{"formula": "BH(CH3)2 + SiH4 → BH2CH3 + SiH3CH3 (gas-phase ligand exchange)", "xc": "r2SCAN-D4//ωB97X-D3(BJ)", "remark": "not checked against measurements", "activation enthalpy at 298 K (from separated reactants, singlet path) [kJ/mol]": 83.0}
{"formula": "amorphous In-Zn oxide (In:Zn = 1:1)", "case": "In atom (bonded to 6 O; to 5 O without the defect; 2.89 Å from the defect) at interstitial H (charge +1; as a hydroxyl; nearest metals In at 2.6 Å, In at 2.7 Å, In at 2.7 Å, In at 2.8 Å and In at 2.9 Å)", "xc": "DFT-r2SCAN", "remark": "such values missed their lab check, which had only other elements; a learned potential made the glass; the sign means little, as η is near 1", "quadrupole coupling C_Q of ¹¹⁵In [MHz]": -172, "field-gradient asymmetry η": 0.94}
{"formula": "monolayer MoS2 with 2.9 H per nm² adsorbed", "case": "reaction H(g) → H(surface), 1.40 nm^2 surface supercell", "xc": "RPBE//r2SCAN+rVV10", "remark": "not checked against measurements; a rebuilt layer, which a real surface needn't reach", "mean reaction energy (from zero up to this coverage) [eV]": -1.13}
{"formula": "dipalladium silicide", "sg": "No. 189", "case": "vacancy-mediated Li diffusion, substituting for Pd, as a complex with a vacant Pd site", "xc": "DFT-r2SCAN", "remark": "not checked against measurements; the whole cell distorts, so it may depend on the cell's size; activation energies built on it missed their lab check", "migration barrier (within the (001) plane) [eV]": 1.15, "upper bound on the migration barrier (in all three dimensions) [eV]": 1.42, "top of the highest hop in which the guest moves (above the lowest guest-vacancy pair) [eV]": 0.61}
{"formula": "hafnium zirconate", "sg": "No. 7", "case": "W at the Hf position, polar orthorhombic phase, Hf and Zr in alternate (001) planes, charge -1, spin 3/2, about C1 symmetry, nucleus: Zr with 7 O at 2.05 to 2.24 Å, 3.41 Å from the atom with the most spin", "xc": "r2SCAN on HSE06 geometries", "net spin on the atom (in its Voronoi cell) [electrons]": 0.011}
{"formula": "amorphous InGaZnO_x (In/Ga/Zn molar ratio 3/1/2)", "case": "O atom (bonded to 2 In, 1 Ga and 1 Zn; 3.78 Å from the defect) at interstitial H (charge -1; as H on metal; nearest metals Zn at 1.7 Å, In at 1.9 Å, In at 2.2 Å, In at 2.8 Å and In at 3.2 Å)", "xc": "HSE06 on r2SCAN geometries", "remark": "such values missed their lab check; a learned potential made the glass; usually not the lowest form at this charge", "quadrupole coupling C_Q of ¹⁷O [MHz]": 1.51}
{"formula": "Al2SbAs", "sg": "P-4m2", "case": "interstitial Si, an ordered alloy", "xc": "r2SCAN+rVV10", "Bader charge of the Si atom (defect charge +2) [e]": 0.11, "Bader charge of the Si atom (defect charge 0) [e]": -0.69}
{"formula": "dissociation of adsorbed Co(CO) into adsorbed Co and adsorbed CO on Si-terminated CoSi2(111) precovered with 16.1 Si atoms/nm²", "case": "cell cross-section 1.12 nm^2", "xc": "r2SCAN+rVV10//rev-vdW-DF2", "remark": "the same calculation in rev-vdW-DF2 missed its lab check on clean surfaces' barriers; the saddle has no imaginary mode on a rigid slab", "energy of the transition state less that on the clean surface, both relative to the gas [eV]": 1.28}
{"formula": "Zr-O bond scission by aqueous HF2⁻ in Zr(OSiH3)2(OH)-OSiH3 (a model cluster for Zr silicate)", "case": "plus 3 explicit H2O, etchant conc. 1 M, route beginning with attachment of the incoming group to the metal", "xc": "ωB97M-V/SMD//B3LYP-D4", "remark": "this method missed its lab check; another path, with a much lower barrier, may be taken instead; the metal has fewer neighbors than in many solids, so may react far more easily than its film; the metal may hold too few waters; ωB97M-V's barriers on metals are below measured ones; forms with a further bridge, which can be much lower, were left out", "gas-phase electronic part of the Gibbs energy barrier at 25 °C [kJ/mol]": 54.3, "continuum solvation part of the Gibbs energy barrier at 25 °C [kJ/mol]": 10.8, "zero-point part of the Gibbs energy barrier at 25 °C [kJ/mol]": -4.1, "thermal enthalpy part of the Gibbs energy barrier at 25 °C [kJ/mol]": -1.1, "entropic (-TΔS) part of the Gibbs energy barrier at 25 °C [kJ/mol]": -0.6}
{"formula": "interstitial O in a-InGaZnO4 at a reduced density of 5.53 g/cm³", "case": "at a site where it rests at charge 0 as a peroxide ion, with O bonded to Zn at 2.06 Å, Ga at 2.28 Å, In at 2.38 Å, and O bonded to Zn at 2.01 Å, In at 2.19 Å", "xc": "DFT-HSE06", "remark": "a learned potential made the glass; not checked against measurements, and a related check on crystals missed; the RPA puts such levels lower in energy; one site in one model", "transition level below conduction band (0/-2) [eV]": 0.87}
{"formula": "near-interface Ga dangling bond (three N neighbours) with an extra Cl, Si3N4 on polar-face Al0.25Ga0.75N", "case": "site in Al0.25Ga0.75N, distance to interface 1 = 0.6 Å, Al0.25Ga0.75N(0001) metal face next to Si3N4", "xc": "HISS", "remark": "one site in one model; shallow levels aren't counted; a lower structure may be missing; the passivant also bonds to other atoms; the carrier is trapped on other atoms nearby", "stable charge with the Fermi level at the VBM of Al0.25Ga0.75N [e]": 1, "stable charge with the Fermi level at the CBM of Al0.25Ga0.75N [e]": 0.00}
{"formula": "amorphous InGaZnO_x (In/Ga/Zn molar ratio 1/3/6)", "case": "O atom (bonded to 2 Ga and 1 Zn; 2.63 Å from the defect) at an O vacancy holding one H (charge -1; as H on metal; the missing O was bonded to 1 Ga and 3 Zn; nearest metals Zn at 1.5 Å, Ga at 1.7 Å, Zn at 2.0 Å, Zn at 2.3 Å and Ga at 3.5 Å)", "xc": "HSE06 on r2SCAN geometries", "remark": "such values missed their lab check; a learned potential made the glass; metals trap two of the electrons, and in HSE06 such forms are almost never as stable as charge +1", "quadrupole coupling C_Q of ¹⁷O [MHz]": 5.87}